formula  symmetry  system  method  remark  V/N [Å³ per atom]
Sc<sub>3</sub>Cd<sub>3</sub>As<sub>3</sub>SeS<sub>2</sub>  #8  -  PBE0  -  27.5
NaHTe  #11  -  MACE-MPA-0 (machine-learned potential)  doubtful: it relaxed to a cell whose proportions differ from the given one's by over 8%  25.9
SnCa<sub>3</sub>S<sub>4</sub>  #123  external pressure of 6 GPa  BEEF-vdW  -  22.2
Sc2GeTe4  C2/m  -  PET-MAD-S 1.6 (machine-learned potential)  -  30.0